Simulation summary

- gaseous Ta(NtBu)(NEtMe)2, name: (tert-butylimido)bis(ethylmethylamido)tantalum: ωB97X-D3(BJ) shortest Ta-N distance (center to ligand) 1.773 Å, longest Ta-N distance (center to ligand) 2.004 Å, smallest N-Ta-N angle 114 degrees, largest N-Ta-N angle 126 degrees
- gaseous Ta(NtBu)(NMe2)3: PBE0-D3(BJ) shortest Ta-N distance (centre to ligand) 1.770 Å, longest Ta-N distance (centre to ligand) 1.995 Å, intrinsic atomic orbital charge on the central Ta 1.39 e, Bader charge on the central Ta 2.56 e
- gaseous Ta(NtBu)(NH2)2⁻, singlet, anion of: diamido(tert-butylimido)tantalum: ωB97X-D3(BJ) shortest Ta-N distance (center to ligand) 1.789 Å, longest Ta-N distance (center to ligand) 2.031 Å, smallest N-Ta-N angle 114 degrees, largest N-Ta-N angle 133 degrees
- TaN [P-6m2], WC-type, uniaxial tension along [2-1-10], other stress components relaxed: r2SCAN shortest Ta-N distance (among the unstrained crystal's neighbours, at the highest stress) 2.15 Å, longest Ta-N distance (among the unstrained crystal's neighbours, at the highest stress) 2.43 Å